Calculated properties

Formula	Case	Theory	Remark	Result
amorphous 2:1:1 indium-gallium-zinc oxide	Zn atom (bonded to 4 O; 3.36 Å from the defect) at interstitial H (charge -1; as H on metal; nearest metals Zn at 1.6 Å, Zn at 1.7 Å, In at 2.6 Å, Ga at 2.9 Å and Zn at 3.2 Å)	HSE06 on r2SCAN geometries	such values missed their lab check; a learned potential made the glass; usually not the lowest form at this charge; includes a lasting rearrangement of the glass	⁶⁷Zn C_Q 16.8 MHz
amorphous In-Ga-Zn oxide (In:Ga:Zn = 3:1:2)	Zn atom (bonded to 4 O; 3.16 Å from the defect) at interstitial H (charge +1; as a hydroxyl; nearest metals In at 2.6 Å, In at 2.6 Å, In at 2.7 Å, Ga at 2.8 Å and Ga at 2.9 Å)	LAK on r2SCAN geometries	such values missed their lab check; a learned potential made the glass	⁶⁷Zn C_Q 27.4 MHz
amorphous Ga-Zn oxide (Ga:Zn = 1:2)	Zn atom (bonded to 4 O; 3.98 Å from the defect) at interstitial H (charge -1; as H on metal; nearest metals Zn at 1.6 Å, Zn at 1.8 Å, Ga at 2.8 Å, Ga at 2.9 Å and Ga at 3.1 Å)	DFT (r2SCAN)	such values missed their lab check; a learned potential made the glass; usually not the lowest form at this charge	⁶⁷Zn C_Q 23.3 MHz; quadrupole asymmetry parameter η 0.88
amorphous In-Ga-Zn oxide (In:Ga:Zn = 1:3:2)	Zn atom (bonded to 4 O; 2.66 Å from the defect) at interstitial H (charge +1; as a hydroxyl; nearest metals Ga at 2.3 Å, Zn at 2.7 Å, In at 2.7 Å, Ga at 2.9 Å and In at 2.9 Å)	HSE06 on r2SCAN geometries	such values missed their lab check; a learned potential made the glass	⁶⁷Zn C_Q -21.1 MHz